compound & symmetry & case & method & result \\
\hline
chalcopyrite CuBSe$_2$ & - & under biaxial strain of +0.5% in the (001) plane & rVV10 & theoretical minimum direct band gap 1.416 eV \\
Fe2PtPd & P4/mmm & +2.4% biaxial strain in the (001) plane, other dimensions held & r²SCAN & average nearest-neighbour interatomic distance 2.709 Å; shortest bond length from Fe to its first coordination sphere 2.709 Å; maximum distance from Fe to its first-shell neighbors 2.792 Å \\
trigonal RhPt$_2$ & No. 164 & - & r²SCAN & C$_{13}$ 205.9 GPa; C$_{33}$ 412.8 GPa; C$_{44}$ 90.38 GPa; Poisson's ratio from the Hill-averaged bulk and shear moduli 0.353; isotropic aggregate V$_P$ 4.634 km/s; polycrystalline transverse sound velocity 2.207 km/s \\
tetragonal VPd$_7$ & No. 139 & - & HISS & mean density of states in a window of roughly ±0.2 eV centred on E$_F$ 0.384 states/eV per atom; G$_H$ 63.85 GPa; VRH Young's modulus 171.8 GPa; C$_{11}$ 240.4 GPa; C$_{12}$ 162.2 GPa; C$_{13}$ 156.7 GPa \\